DFT results

amorphous In-Ga-Zn oxide (In:Ga:Zn = 3:2:1), O atom (bonded to 3 In; to 4 In without the defect; 3.14 Å from the defect) at interstitial H (charge -1; as a hydroxyl; nearest metals Ga at 2.5 Å, Ga at 2.6 Å, Ga at 2.6 Å, In at 2.8 Å and In at 2.8 Å) | DFT (r2SCAN) (remark: not checked against measurements; a learned potential made the glass; it may ionize in a larger cell; metals trap two of the electrons, and in HSE06 such forms are almost never as stable as charge +1; includes a lasting rearrangement of the glass; without the cell's charged background, about 0.2 eV higher per unit of positive charge; with the core hole its sign may differ) | initial-state contribution to the O 1s binding energy shift from the average over O atoms in the defect-free film: -0.18 eV | O 1s BE shift (initial state only, same atom, defective minus pristine): 0.06 eV
amorphous Ga2O3, O atom (of a hydroxyl; neighbours Ga at 1.92 Å (which has 3 O), Ga at 1.96 Å (5 O); H at 0.978 Å; 0.98 Å from the defect) at interstitial H (charge -1; as a hydroxyl; nearest metals Ga at 2.5 Å, Ga at 2.5 Å, Ga at 2.8 Å, Ga at 2.9 Å and Ga at 3.1 Å) | DFT (r2SCAN) (remark: not checked against measurements; a learned potential made the glass; metals trap two of the electrons; without the cell's charged background, about 0.2 eV higher per unit of positive charge; with the core hole its sign may differ) | initial-state contribution to the O 1s binding energy shift from the average over O atoms in the defect-free film: -0.07 eV | O 1s BE shift (initial state only, same atom, defective minus pristine): -0.49 eV